Simulation summary

| Compound | Space group | Theory | Remark | Enthalpy of mixing ΔH_mix from the Cm end members W3S5Te and W3Se5Te [meV atom⁻¹] |
|---|---|---|---|---|
| S4SeTeW3 | Cm, monoclinic | DFT-LDA | doubtful: it includes the strain energy of another functional's geometry | -2.505 |